First-principles data

According to DFT (r2SCAN), yttrium pentaphosphide (YP5) [P21/m] (+3% uniaxial deformation along [100]) has an E(ε) − E(0) of 5.304 meV atom⁻¹ and a uniaxial stress σ (positive in tension) of 2.842 GPa.
At the DFT (LDA) level, VWMoSe6 [P3m1] (remark: doubtful) shows a volume of 19.0 A^3/atom.
At the DFT (PBEsol) level, TiNiAgAl [F-43m] shows a compression modulus of 145 GPa.
At the PET-OMAD-S (machine-learned potential) level, Pb2Ge3C [Cm] (external pressure of 4 GPa) shows a volume of 22.4 A^3/atom.
At the DFT (LDA) level, SnCu2Zn3O6 [P31m] (remark: doubtful: it includes the strain energy of another functional's geometry) shows a formation energy of -1.33 eV/atom.
According to PET-OMat-S (machine-learned potential), Ta2W4Mo [R-3m] (-1.2% uniaxial deformation along [0001]) has an E(ε) − E(0) of 1.898 meV atom⁻¹ and a uniaxial stress σ (positive in tension) of -3.113 GPa.
According to DFT (r2SCAN), Nb4MnRu [Pmmn] has an average DOS within approximately ±0.4 eV of the Fermi level of 0.630 states/eV per atom.
At the DFT (r2SCAN) level, cubic BaMoO3 shows a reflectance R at λ = 589 nm of 80.85 %, an index of refraction n for 589 nm light of 0.137, an imaginary refractive index (589 nm) of 1.254, an index of refraction n for 193 nm light of 2.063 and an imaginary refractive index (193 nm) of 0.604.